First-principles data

[transition-state theory on rev-vdW-DF2//r2SCAN+rVV10 (no better than guessing on published processes)] bare Mo(110) against amorphous Si3N4 having 4.3 NH2 and 4.3 NH sites per nm², initial uptake of tetrakis(dimethylamido)molybdenum after the inhibitor (dimethylamino)trimethylsilane (100 Pa; a layer with a one-molecule gap in each cell wherever it stays), gas-phase precursor at a pressure of 10 Pa (remark: this method missed its lab check on sticking probabilities; first steps on ideal surfaces, not a film's selectivity; one patch of a glass that a learned potential made; the reference surface relaxed to a lower form; the slab has a lower form; this approach missed its lab check on selectivity; uptake on Mo(110) may be too high): log10 of the ratio of the uptake rate on Mo(110) to that on Si3N4 at 150 °C = 7.3, log10 of the ratio of the uptake rate on Mo(110) to that on Si3N4 at 250 °C = 7.2, log10 of the ratio of the uptake rate on Mo(110) to that on Si3N4 at 350 °C = 7.1